Computed values

Compound	Space group	System	Theory	Remark	Density of electronic states g(E) within roughly 0.2 eV on either side of the Fermi level [states/eV per atom]
Bi2TiAlO6	Fm-3m	pressurized to 9 GPa	DFT (PBEsol)	doubtful	0.318
PdNi3Si4	Pm	biaxial ε∥ = +1.5%, (001) plane	DFT (PBE)	-	0.258